First-principles data

bare Pt(111) slab, one impact of a neutral 14.3 eV Xe atom, incidence angle 45° from the surface normal, impact parameters 1.63 and 1.95 Å to two top-layer Pt atoms, slab at 0 K, at peak force on the projectile | RPBE on r2SCAN geometries (remark: not checked against measurements; one trajectory, not a mean) | potential energy relative to the slab at rest and the projectile at infinity 5.97 eV
bare W(110) slab, one impact of a neutral 25 eV Ar atom, normal impact on a slab at 0 K, aimed 0.1 Å away from the topmost W, with a top W atom 0.10 Å off the incident axis and another W, 2.1 Å deep, 1.48 Å off it, taken when the force acting on the projectile is strongest | r2SCAN+rVV10 on r2SCAN geometries (remark: not checked against measurements; one trajectory, not a mean) | potential energy relative to the slab at rest and the projectile at infinity 21.21 eV
graphite(0001), one impact of a neutral 14 eV Ar atom, incident at 45° from the normal, on a line that passes 1.26 Å from C at the top and 0.43 Å from C at the top, slab at 0 K, at the moment of the greatest force on the projectile | PBEsol on r2SCAN geometries (remark: not checked against measurements; one trajectory, not a mean) | potential energy relative to the slab at rest and the projectile at infinity 4.04 eV
bare monoclinic HfO<sub>2</sub>(-111) slab, one impact of a neutral 35 eV Ar atom, incident along the normal, aimed at a point 0.1 Å from the highest atom, which is O, on a line that passes 0.10 Å from O at the top and 1.82 Å from Hf 0.9 Å below the top, slab at 0 K, at the moment of the greatest force on the projectile | PBEsol on r2SCAN geometries (remark: not checked against measurements; one trajectory, not a mean) | potential energy relative to the slab at rest and the projectile at infinity 14.09 eV
a-SiO<sub>2</sub> surface at a free OH coverage of 1.4 per nm², one impact of a neutral 50 eV Ar atom, incident at 30° from the normal, on a line that passes 1.84 Å from O 1.0 Å below the top and 1.53 Å from O 2.8 Å below the top, slab at 0 K, at the moment of the greatest force on the projectile | DFT-r2SCAN (remark: not checked against measurements; one trajectory, not a mean; a learned potential made the glass) | potential energy relative to the slab at rest and the projectile at infinity 19.56 eV
bare Mo(110), one impact of a neutral 35 eV Ar atom, incident along the normal, on a line that passes 0.87 Å from Mo at the top and 0.84 Å from Mo 2.1 Å below the top, slab at 0 K, at the moment of the greatest force on the projectile | PBEsol on r2SCAN geometries (remark: not checked against measurements; one trajectory, not a mean) | potential energy relative to the slab at rest and the projectile at infinity 18.16 eV
clean Si(100) (p(2×2), buckled dimers), one impact of a neutral 50 eV Ar atom, incident at 75° from the normal, on a line that passes 0.90 Å from Si at the top and 1.96 Å from Si 0.7 Å below the top, slab at 0 K, at the moment of the greatest force on the projectile | DFT-r2SCAN (remark: not checked against measurements; one trajectory, not a mean) | potential energy relative to the slab at rest and the projectile at infinity 9.50 eV
bare Ru(0001), one impact of a neutral 25 eV Cl atom, incident along the normal, aimed at a point 0.1 Å from the highest Ru atom, on a line that passes 0.10 Å from Ru at the top and 1.48 Å from Ru 2.0 Å below the top, slab at 0 K, at the moment of the greatest force on the projectile | r2SCAN+rVV10 on r2SCAN geometries (remark: not checked against measurements; one trajectory, not a mean) | potential energy relative to the slab at rest and the projectile at infinity 18.23 eV
bare Cu(111) slab, one impact of a neutral 25 eV Cl atom, incident along the normal, on a line that passes 0.71 Å from Cu at the top and 1.90 Å from Cu at the top, slab at 0 K, at the moment of the greatest force on the projectile | PBEsol on r2SCAN geometries (remark: not checked against measurements; one trajectory, not a mean) | potential energy relative to the slab at rest and the projectile at infinity 10.21 eV
rearranged form of amorphous Si3N4 with NH2 and NH, one impact of a neutral 25 eV Ar atom, incident along the normal, aimed at a point 0.1 Å from the middle of the widest gap between the top atoms, on a line that passes 1.87 Å from H 2.1 Å below the top and 0.54 Å from N 3.1 Å below the top, slab at 0 K, at the moment of the greatest force on the projectile | PBEsol on r2SCAN geometries (remark: not checked against measurements; one trajectory, not a mean; a learned potential made the glass) | potential energy relative to the slab at rest and the projectile at infinity 8.70 eV